## Si, Fe in an interstitial position complexed with H in an interstitial position, charge 0, spin 3/2, about Cs symmetry, nucleus: Si with 4 Si at 2.36 to 2.39 Å, 2.94 Å from the atom with the most spin
HSE06 results
remark: the isotropic part lacks core polarization
isotropic hyperfine interaction with the ²⁹Si nucleus: -10.5 MHz
anisotropic HF interaction constant b for ²⁹Si (defined by A∥ = a + 2b): -0.76 MHz

## 4H-SiC, B replacing Si complexed with a C vacancy defect, 4H polytype, charge 0, spin 1/2, on the hexagonal site of C and the quasi-cubic site of Si, about Cs symmetry, nucleus: Si with 4 C at 1.88 Å, 3.04 Å from the atom with the most spin, mean of 2 alike
r2SCAN on HSE06 geometries results
remark: the isotropic part lacks core polarization
isotropic hyperfine interaction with the ²⁹Si nucleus: -27.0 MHz
anisotropic HF interaction constant b for ²⁹Si (defined by A∥ = a + 2b): -2.22 MHz

## beta-Si$_{3}$N$_{4}$, O replacing N complexed with a N vacancy defect, charge -1, spin 1/2, on the N site with 3 Si at a mean 1.73 Å and the N site with 3 Si at a mean 1.74 Å, about Cs symmetry, nucleus: Si with 2 N at 1.90 to 1.91 Å and 2 Si at 2.33 Å, with the most spin
DD-PBE0 on HSE06 geometries results
remark: the isotropic part lacks core polarization
isotropic hyperfine interaction with the ²⁹Si nucleus: -251 MHz
anisotropic HF interaction constant b for ²⁹Si (defined by A∥ = a + 2b): -70.2 MHz

## Si$_{2}$N$_{2}$O in Cmc2$_{1}$, O antisite on the N site complexed with H in an interstitial position, charge -1, spin 1/2, about C1 symmetry, nucleus: Si with 1 O at 1.76 Å, 3 N at 1.77 to 1.82 Å and 1 Si at 2.48 Å, with the most spin
HSE06 results
remark: this charge is never the stable one; the isotropic part lacks core polarization
isotropic hyperfine interaction with the ²⁹Si nucleus: -463 MHz
anisotropic HF interaction constant b for ²⁹Si (defined by A∥ = a + 2b): -28.6 MHz

## α-quartz SiO$_{2}$ in P3$_{2}$21, Cu replacing Si, charge 0, spin 3/2, about C2 symmetry, nucleus: Si with 4 O at 1.61 to 1.63 Å, 3.11 Å from the atom with the most spin, mean of 2 alike, the higher in isotropic coupling's size of 2 such
PBEsol on HSE06 geometries results
remark: the isotropic part lacks core polarization
isotropic hyperfine interaction with the ²⁹Si nucleus: 1.70 MHz
anisotropic HF interaction constant b for ²⁹Si (defined by A∥ = a + 2b): -0.92 MHz